Computed values

At the r2SCAN+rVV10 level, Rb2Tl2HgMn5Te8 (P21212) (remark: the magnetic order is undecided) shows a magnetic moment of 0.28 μB per atom.

According to r2SCAN+rVV10, TiSe₃ (P2₁/m, #11) has a bulk modulus of 39 GPa.